DFT results

Formula & Case & Theory & Remark & Core-level O 1s binding-energy shift (relative to its element's mean in the defect-free film) [eV] \\
\hline
a-Ga-Zn-O (cation ratio Ga:Zn = 1:1) & O atom (of a hydroxyl; neighbours Ga at 2.02 Å (which has 6 O), Zn at 2.11 Å (3 O), Zn at 2.12 Å (4 O); H at 0.983 Å; 0.98 Å from the defect) at interstitial H (charge -1; as a hydroxyl; nearest metals Zn at 2.2 Å, Zn at 2.3 Å, Ga at 2.4 Å, Ga at 2.5 Å and Zn at 2.6 Å) & HSE06 ΔSCF on r²SCAN geometries & a learned potential made the glass; metals trap two of the electrons; includes a lasting rearrangement of the glass; without the cell's charged background, about 0.2 eV higher per unit of positive charge & 0.95 \\
amorphous phase of In-Ga-Zn-O with 2:1:3 cation stoichiometry & O atom (neighbours Zn at 2.10 Å (which has 5 O), In at 2.19 Å (5 O), In at 2.21 Å (5 O), In at 2.48 Å (6 O), In at 2.53 Å (6 O)), defect-free, melt-quenched sample 7 & HSE06 ΔSCF on r²SCAN geometries & not checked against measurements; a learned potential made the glass & -0.09 \\